Calculated properties

low-density amorphous InGaZnO4 (5.24 g/cm³), O atom (bonded to 2 In and 1 Zn; to 2 In and 2 Zn without the defect; 3.67 Å from the defect) at an O vacancy (charge 0; the missing O was bonded to 2 In and 1 Zn; nearest metals In at 1.8 Å, Zn at 2.1 Å, In at 2.5 Å, Ga at 3.1 Å and Ga at 3.6 Å) by LAK on r²SCAN geometries (remark: such values missed their lab check; a learned potential made the glass) → quadrupole coupling C_Q of ¹⁷O 3.73 MHz